Calculated properties

Task: estimate the TASK result for defect complex of an oxygen vacancy and an added nitrogen atom near the a-HfO2/a-In3GaZn2O8 heterointerface (6.4 Å into the amorphous In3GaZn2O8 from interface 1) (remark: one site in one model; the glass itself may hold the carrier; includes a wider rearrangement of the stack; the same calculation in HSE06 missed its lab check).
Answer: E(+3/+2) − EV, with EV of amorphous In3GaZn2O8 0.57 eV, E(+2/0) − EV, with EV of amorphous In3GaZn2O8 0.74 eV and E(+2/-1) − EV, with EV of amorphous In3GaZn2O8 0.76 eV

Q: What does DFT-r2SCAN give for defect complex of an oxygen vacancy and an added nitrogen atom near the a-Al2O3/a-In3GaZn2O8 heterointerface (0.4 Å into the amorphous In3GaZn2O8 from interface 1) (remark: one site in one model; the glass itself may hold the carrier; the same calculation in HSE06 missed its lab check)?
A: The E(+1/0) − EV, with EV of amorphous In3GaZn2O8 is 0.29 eV.